cobalt palladium silicide (CoPd<sub>2</sub>Si<sub>6</sub>) in Immm, orthorhombic was studied in DFT (PBEsol), where its density of states at the Fermi level equals 0.186 states/eV per atom.